Simulation summary

PBE0 run on monoclinic HfO2 (space group P21/c), Lu on Hf's site next to Mg on Hf's site (remark: the host may rearrange around Lu_Hf–Mg_Hf(0); the host may rearrange around Mg_Hf(+1)) finished: binding energy (positive if they attract) (Lu_Hf(-1) + Mg_Hf(+1) → Lu_Hf–Mg_Hf(0)) = 0.71 eV
PBE0 run on HfZrO4 (space group No. 7), W(Hf)-V(Zr) associate, ordered mixed crystal (remark: some electrons of W_Hf–v_Zr(-7) may be the host's own; W_Hf–v_Zr(-7) may not be converged; some electrons of W_Hf(-3) may be the host's own; v_Zr can rearrange into a lower defect; a level of W_Hf–v_Zr may be missing) finished: binding energy (positive if they attract) (W_Hf(-3) + v_Zr(-4) → W_Hf–v_Zr(-7)) = -1.19 eV
DFT (r2SCAN) run on θ-Al2O3, N(O)-V(Al) associate (remark: N_O–v_Al can rearrange into a lower defect) finished: binding energy (positive if they attract) (N_O(+1) + v_Al(0) → N_O–v_Al(+1)) = 4.26 eV, binding energy (positive if they attract) (N_O(+1) + v_Al(-1) → N_O–v_Al(0)) = 3.03 eV, binding energy (positive if they attract) (N_O(0) + v_Al(-2) → N_O–v_Al(-2)) = 0.98 eV
hybrid DFT (HSE06) run on m-ZrO2, C(O)-V(O) associate (remark: C_O–v_O(+8) is lower with its parts further apart; the host may rearrange around C_O–v_O(+8); C_O–v_O(+8) may not be converged; C_O(+6) may not be converged) finished: binding energy (positive if they attract) (Fermi level at the host's own trapped hole's level) = -2.09 eV